Ta(110) on KBr(001) (rock salt structure) by r²SCAN+rVV10 with HSE06 band edges → Schottky barrier to the conduction band 1.77 eV
CoRh on amorphous ZrO2 by r2SCAN meta-GGA (remark: a learned potential made the glass; this method failed a lab check: effective work function on HfO₂) → WF_eff 4.68 eV